{"formula": "Cu(dmap)2 adsorbed on Al/Cu-terminated θ-CuAl2(101)", "case": "dmap: 1-dimethylamino-2-propoxide", "xc": "detailed balance with unit sticking on optB88-vdW//rev-vdW-DF2", "remark": "the same calculation in rev-vdW-DF2 missed its lab check on binding energies; a bond is so stretched that an adsorbate may be little more than its pieces; some starts fell apart, so it may be short-lived", "log10 of the desorption rate constant in s⁻¹ at 200 °C": -27.5, "log10 of the desorption rate constant in s⁻¹ at 300 °C": -19.6, "log10 of the desorption rate constant in s⁻¹ at 400 °C": -14.1}